{"compound": "BH2OC(CH3)(CHC(CH3)(O))(ads) → BHOC(CH3)(CHC(CH3)(O))(ads) + H(ads) on Rh(100)", "method": "harmonic transition-state theory on optB88-vdW//rev-vdW-DF2", "remark": "the same calculation in rev-vdW-DF2 missed its lab check on barriers", "log10 of the reactive uptake coefficient per gas-surface collision at T = 300 °C": 0.0}
{"compound": "reaction Ir(EtCp)(cod)* → Ir(cyclo[CCH2CH2CHCHCH2CH2CH])(EtCp)* + H* on Ir(111) precovered with 3.7 CO per nm²", "system": "1.61 nm² cell, cod: 1,5-cyclooctadiene", "method": "harmonic transition-state theory on optB88-vdW//rev-vdW-DF2", "remark": "the same calculation in rev-vdW-DF2 missed its lab check on clean surfaces' barriers; any barrier to entering the layer is left out; may be too fast, as any rise to the separated fragments isn't counted", "log10 of the reactive sticking probability at 300 °C, assuming no blocking by the layer": 0.0}